Calculated properties

Crystal & Space group & Case & Method & Remark & DOS within ~0.4 eV of E$_F$ [states/eV per atom] \\
\hline
paolovite (Pd$_2$Sn) & - & Sn-site Pt, 1 in 8 & HSE06 & doubtful: the average over energy may be far from the value at the Fermi level itself, and can even change the other way & 0.276 \\
Pd7SnP2Te2 & I4/mmm & Cl substituting for Te, 1 in 4 & HSEsol & doubtful: the average over energy may be far from the value at the Fermi level itself, and can even change the other way & 0.275 \\